1. (0001)-oriented β-Si₃N₄ with 6.0 NH₂ and 6.0 NH surface species per nm², band of the Mo-C stretch of C bonded to Mo and O (the lower in wavenumber of 2 such; one mode per cell) at the reacting site after the step Mo(CO)6 → Mo(CO)5* + CO, 1.5 nm² cell: GGA-PBEsol (remark: such values missed their lab check in r2SCAN+rVV10; the product may have lower forms) harmonic vibrational frequency 433 1/cm
2. AlN(101̄0) slab with a single H adsorbed on every top-layer N and a single NH₂ on every top-layer Al, band of the less bonded N-H stretch of hydrogen-bonded NH2 bonded to Al (one mode per cell) at the reacting site after the step N-H* + SiMe3(NMe2) → N-SiMe3* + HNMe2, 0.9 nm² cell: r2SCAN+rVV10 (remark: the product may have lower forms) harmonic vibrational frequency 3590 1/cm, harmonic frequency ω of the deuterated analog (D for H) 2635 1/cm
3. monoclinic ZrO2 in P21/c, interstitial O, charge +2, C1 symmetry, local vibrational mode: the only one: RPBE at r2SCAN's lattice (remark: its lab check passed, but had no case like this; may lie within the host's longitudinal optical band) harmonic frequency 788 1/cm
4. hydroxylated α-Al₂O₃(0001) slab bearing 15.3 bridging OH per square nanometer of surface, gain peak (mostly the O-H stretch of hydrogen-bonded OH bonded to two Al; the 3rd highest in wavenumber of 3 such) in the infrared difference spectrum (after less before, reacting groups only, field normal to the surface, 20 cm-1 line width) of the step O-H* + MoF6 → O-MoF5* + HF, 1.4 nm² cell: r2SCAN+rVV10 (remark: such values missed their lab check in r2SCAN+rVV10; the product may have lower forms) harmonic vibrational frequency 3672 1/cm
5. α-cristobalite SiO2(101) with 4.9 single silanols per nm², band of the Si-O stretch of OH bonded to Hf and Si (mixed with the motion of the slab's own bonds; one mode per cell) at the reacting site after the step O-HfCl3* + NH3 → O-HfCl2(NH2)* + HCl (earlier: HfCl4 binds at O-H and loses Cl as HCl), 1.6 nm² cell: r2SCAN+rVV10 (remark: such values missed their lab check in r2SCAN+rVV10; the product may have lower forms) harmonic vibrational frequency 836 1/cm, harmonic frequency ω of the deuterated analog (D for H) 852 1/cm
6. 4H-SiC in P6₃mc, B–H complex (B(Si)–Hᵢ), 4H polytype, charge 0, C3v symmetry, local vibrational mode: the highest of 3, mainly a stretch of C-H: HSE06 at r2SCAN's lattice harmonic vibrational frequency (96-site supercell, single k-point) 3148 1/cm
7. gaseous SeOF2⁻, doublet, anion of: difluorooxoselenium: ωB97X-D3(BJ) mode 1 harmonic frequency (6 modes sorted low to high) 151 1/cm, mode 2 harmonic frequency (6 modes sorted low to high) 205 1/cm, mode 3 harmonic frequency (6 modes sorted low to high) 331 1/cm, mode 4 harmonic frequency (6 modes sorted low to high) 403 1/cm, mode 5 harmonic frequency (6 modes sorted low to high) 428 1/cm, mode 6 harmonic frequency (6 modes sorted low to high) 962 1/cm
8. monoclinic HfO2 in P21/c, C on O's site next to Sn on Hf's site, charge +2, at a 3-fold site of O, C1 symmetry, local vibrational mode: the 2nd highest of 3: r²SCAN (remark: its lab check passed, but had no case like this) harmonic frequency 938 1/cm, harmonic vibrational wavenumber after ¹²C → ¹³C isotopic substitution of the defect's C 915 1/cm, harmonic vibrational frequency with ¹⁸O substituted for ¹⁶O at an O site 1.39 Å from the defect C atom 929 1/cm
9. HfSiO4 in I41/amd, P on Si's site next to interstitial H, charge 0, Cs symmetry, local vibrational mode: the 3rd highest of 6, a bend or wag of H across its bond to P: HSE06 at r2SCAN's lattice (remark: may lie within the host's longitudinal optical band) harmonic frequency 1133 1/cm
10. gaseous ZnHCl⁻, doublet, anion of: chlorohydridozinc: ωB97X-D3(BJ) mode 1 harmonic frequency (3 modes sorted low to high) 263 1/cm, mode 2 harmonic frequency (3 modes sorted low to high) 444 1/cm, mode 3 harmonic frequency (3 modes sorted low to high) 1508 1/cm
11. wurtzite ZnO in P63mc, Al on Zn's site next to N on O's site, charge 0, Cs symmetry, local vibrational mode: the 2nd highest of 9: r²SCAN (remark: its lab check passed, but had no case like this) harmonic frequency 658 1/cm
12. gaseous PClBr2, name: dibromochlorophosphine: ωB97X-D3(BJ) mode 1 harmonic frequency (6 modes sorted low to high) 126 1/cm, mode 2 harmonic frequency (6 modes sorted low to high) 153 1/cm, mode 3 harmonic frequency (6 modes sorted low to high) 206 1/cm, mode 4 harmonic frequency (6 modes sorted low to high) 426 1/cm, mode 5 harmonic frequency (6 modes sorted low to high) 431 1/cm, mode 6 harmonic frequency (6 modes sorted low to high) 529 1/cm
13. wurtzite GaN in P63mc, Sc on Ga's site next to interstitial H, charge +1, Cs symmetry, local vibrational mode: the 3rd highest of 5, a bend or wag of H across its bond to N: r²SCAN harmonic frequency 965 1/cm
14. otherwise H-passivated (110) surface of Si, band of the Si-H stretch of SiH bonded to three Si (3 modes per cell) at the reacting site after the step BH3(g) → BH2* + H* (at two bonded surface atoms (bare Si and bare Si)), 1.3 nm² cell: GGA-PBEsol (remark: the product may have lower forms) intensity-weighted average harmonic wavenumber 2094 1/cm
15. gaseous BF2Br⁺, doublet, cation of: bromodifluoroborane: ωB97X-D3(BJ) mode 1 harmonic frequency (6 modes sorted low to high) 209 1/cm, mode 2 harmonic frequency (6 modes sorted low to high) 282 1/cm, mode 3 harmonic frequency (6 modes sorted low to high) 518 1/cm, mode 4 harmonic frequency (6 modes sorted low to high) 552 1/cm, mode 5 harmonic frequency (6 modes sorted low to high) 1144 1/cm, mode 6 harmonic frequency (6 modes sorted low to high) 1681 1/cm
16. gaseous GaF2⁻, singlet, anion of: gallium difluoride: ωB97X-D3(BJ) mode 1 harmonic frequency (3 modes sorted low to high) 209 1/cm, mode 2 harmonic frequency (3 modes sorted low to high) 472 1/cm, mode 3 harmonic frequency (3 modes sorted low to high) 495 1/cm